Computed values

compound & symmetry & system & method & remark & result & measured \\
\hline
ZrTiSiGe & P21/m & (010) surface, 5.6 Å film & PBEsol & - & surface formation energy 1.84 J m-2 & - \\
GeSi₂ (0 0 1) surface & C2/c & H-terminated 16.2 Å slab & r2SCAN & doubtful: it includes the strain energy of another functional's geometry & surface energy referenced to the bulk and molecular H₂ 0.160 J m-2 & - \\
orthorhombic iridium monosilicide (0 0 1) surface & - & slab thickness = 12.5 Å & PBE & - & N(E) within ~0.2 eV of EF 0.463 states/eV per atom & - \\
KP₂ & Fd3̄m & - & PBEsol & doubtful & N(E) within ~0.4 eV of EF 0.594 states/eV per atom & - \\
ordered PbSnI₃.₅Br₀.₅ & - & two-dimensional structure & HSEsol & - & computed VBM–CBM gap 2.74 eV & - \\
kochkarite (Bi₄PbTe₇) & - & neutral antisite Pb on the Bi sublattice (site 1 of 2), pure-element reservoirs, 36-atom supercell & LDA & doubtful: it includes the strain energy of another functional's geometry & ΔEf 0.22 eV & - \\
InGa5N6 & Pm & neutral In-on-Ga antisite (site 3 of 5), 24-atom cell, from the pure elements & LDA & doubtful: it includes the strain energy of another functional's geometry & ΔEf 1.07 eV & - \\
platinum disulphide & P3̄m1 & - & PBE+D3(BJ) & - & cell parameter a 3.583 Å; lattice parameter c 4.669 Å; calculated density 8.293 g cm⁻³; average nearest-neighbor distance 2.395 Å; average layer-to-layer distance 4.669 Å & a = 3.55, c = 5.03 Å (CdI2 type (C6)), density = 7.85 g/cm³ (hexagonal, 298 K) \\